crystal & space group & system & theory & remark & result \\
\hline
Ir2ZnGe & Fm-3m, #225 & - & PBEsol & - & elastic stiffness constant C44 72.59 GPa; Drude ħω_p (rms average over x, y and z) 4.741 eV; orientationally averaged ρλ figure of merit 16.26 10⁻¹⁶ Ω m²; Poisson's ratio νH in the Hill approximation 0.405; longitudinal sound speed in the polycrystalline material 4.421 km s⁻¹; aggregate shear-wave velocity VS 1.765 km s⁻¹ \\
Ba2Cu2HfSe5 & C2/m, #12 & - & HISS & - & CBM effective mass 0.42 m₀ \\
MgAsO3 & R-3, #148 & - & LDA & - & CBM effective mass 0.73 m₀ \\
TiMo2Sb & Ama2, #40 & - & r2SCAN & - & calculated density 9.084 g/cm³; average nearest-neighbor distance 2.607 Å; lattice parameter a 5.127 Å; unit-cell edge length b 7.181 Å; c 7.180 Å; mean distance d_avg of the 14 nearest atoms from the Mo site 2.959 Å \\
MgYZn2Ga & I-4m2, #119 & - & r2SCAN & - & E_f -0.40 eV atom⁻¹ \\
BaAu3Ag2 & P6/mmm, #191 & - & MACE-MPA-0 (machine-learned potential) & - & E_f -0.36 eV atom⁻¹ \\
MnP2 & P6/mmm, #191 & - & RPA@PBEsol & not the ground state; doubtful: it includes the strain energy of another functional's geometry & E_f 0.39 eV atom⁻¹ \\
Ru3CuAl2 & P3m1 & - & PBEsol & - & lowest Γ-point phonon frequency excluding acoustic modes (imaginary reported as negative) 50.38 cm-1; basal-plane resistivity due to electron-phonon scattering at 300 K 42.42 μΩ-cm; ρc (phonon-limited, 300 K) 78.41 μΩ-cm; total EPC strength λ 0.821; electronic MFP λe (T = 300 K) 2.370 nm \\
ZnNi2Cu3 & P6/mmm, #191 & - & HSE12s & - & atomic volume 13.0 Å^3/atom \\
MgCd4ZnO6 & Pm & - & SevenNet-l3i5 (machine-learned potential) & - & compression modulus 80 GPa \\
B2NP & R3m, #160 & - & SevenNet-l3i5 (machine-learned potential) & without LO-TO splitting & highest phonon wavenumber at q = 0 (without LO–TO splitting) 1047 cm-1 \\
Sc3ZnAl2 & P4/mmm, #123 & +3% biaxial strain in the (110) plane, other dimensions held & PBEsol & without LO-TO splitting & highest phonon wavenumber at q = 0 (without LO–TO splitting) 264 cm-1 \\
Cu3TaSe3Te & R3m & - & r2SCAN & - & static k value 7.3 \\
Rb2ThSnS4 & P2/m, #10 & - & vdW-DF-cx & doubtful & direction-averaged hole mass mh (harmonic mean) 0.555 m₀ \\
CdSnSiO5 & C2/c & - & r2SCAN & - & E_f -2.17 eV atom⁻¹ \\
MgLaAg2 & R-3m & - & HSE06 & - & elastic stiffness constant C13 40.99 GPa; elastic stiffness constant C33 57.43 GPa; elastic stiffness constant C44 23.64 GPa; Poisson's ratio νH in the Hill approximation 0.325; longitudinal sound speed in the polycrystalline material 3.516 km s⁻¹; aggregate shear-wave velocity VS 1.789 km s⁻¹ \\